luzonite Cu3AsS4
functional: r2SCANh
net spin moment: 0.00 μB/atom

Cu2TiSe3 [C2/m]
functional: HSE06
net spin moment: 0.00 μB/atom

ZrSeS [P3m1]
functional: r2SCAN+rVV10
net spin moment: 0.00 μB/atom

ordered Mg0.2Cd0.8S [I-4]
functional: HSE06+D3
net spin moment: 0.00 μB/atom

Ca4HgSe5 [R3m]
functional: r²SCAN
net spin moment: 0.00 μB/atom

MnNiAs [P-62m]
functional: r²SCAN
net spin moment: 0.00 μB/atom

SrCaMg [P4/nmm]
functional: r2SCAN+rVV10
net spin moment: 0.00 μB/atom

SbTeI [C2/m]
functional: rev-vdW-DF2
net spin moment: 0.00 μB/atom

Sr3Fe2MoO9 [C2/m]
functional: r2SCAN+U
net spin moment: 0.00 μB/atom

MgGa2Te4 [I-4]
functional: HSE06
net spin moment: 0.00 μB/atom

ordered Sn0.5Si0.5O2 [I-4]
functional: r²SCAN
net spin moment: 0.00 μB/atom

ordered Mg0.25Hg0.75S [P-43m]
functional: r2SCAN+rVV10
net spin moment: 0.00 μB/atom

LaNb2O6 [C2/m]
functional: r²SCAN
net spin moment: 0.00 μB/atom

Sr3(BO3)As [P6_3/mmc]
functional: r2SCAN+rVV10
net spin moment: 0.00 μB/atom

AgMg2GaS4 [Pmn2_1]
functional: r2SCAN+rVV10
net spin moment: 0.00 μB/atom

YAlO3 [Pnma]
functional: r²SCAN
net spin moment: 0.00 μB/atom